[r2SCAN0] tetragonal dimanganese antimonide [P4/nmm]: ΔEf = -0.24 eV per atom; vs measured: formation enthalpy -7.8 kcal/mol (298 K)
[r2SCAN] monoclinic Bi3O4Cl [C2/c]: ΔEf = -1.35 eV per atom